Computed values

Q: What does transition-state theory on HSE06-D3(BJ)//r2SCAN+rVV10 give for the reaction O-Hf(C5H5)(OH)2* + H2O → O-Hf(OH)3* + CpH (co-reactant's ligand exchange; following O-H* + HfCp(NMe2)3 → O-Hf(C5H5)(NMe2)2* + HNMe2 and then O-Hf(C5H5)(NMe2)2* + H2O → O-Hf(C5H5)(NMe2)(OH)* + HNMe2 and then O-Hf(C5H5)(NMe2)(OH)* + H2O → O-Hf(C5H5)(OH)2* + HNMe2; the grafted Hf is bonded to one O of the surface) on α-cristobalite SiO2(101) terminated by 4.9 non-geminal single silanol groups per nm² (1.63 nm² cell) (remark: r2SCAN+rVV10 missed its lab check on barriers; a higher saddle may lie on the way)?
A: The log10 of the rate coefficient in s⁻¹ for crossing the barrier out of the adsorbed state at 300 °C is 1.9 and the log10 of the rate coefficient in s⁻¹ for crossing the barrier out of the adsorbed state at 400 °C is 3.6.

Q: What does transition-state theory on HSE06-D3(BJ)//r2SCAN+rVV10 give for the reaction AsH3(g) → AsH2* + H* (dissociative adsorption) at the two atoms of one dimer (bare Ge and bare Ge) on clean Si(001)-2×1 terminated by a monolayer of Ge (2.36 nm² cell) (remark: r2SCAN+rVV10 missed its lab check on barriers)?
A: The log10 of the rate coefficient in s⁻¹ for crossing the barrier out of the adsorbed state at 800 °C is 8.8 and the log10 of the rate coefficient in s⁻¹ for crossing the barrier out of the adsorbed state at 1000 °C is 9.4.

Q: What does transition-state theory on HSE06-D3(BJ)//r2SCAN+rVV10 give for the reaction AsH3(g) → AsH2* + H* (dissociative adsorption) at the two atoms of one dimer (bare Si and bare Si) on clean Si(001)-2×1, strained by +1.5% in its plane (2.44 nm² cell) (remark: r2SCAN+rVV10 missed its lab check on barriers)?
A: The log10 of the rate coefficient in s⁻¹ for crossing the barrier out of the adsorbed state at 400 °C is 8.6, the log10 of the rate coefficient in s⁻¹ for crossing the barrier out of the adsorbed state at 600 °C is 9.5, the log10 of the rate coefficient in s⁻¹ for crossing the barrier out of the adsorbed state at 800 °C is 10.1 and the log10 of the rate coefficient in s⁻¹ for crossing the barrier out of the adsorbed state at 1000 °C is 10.5.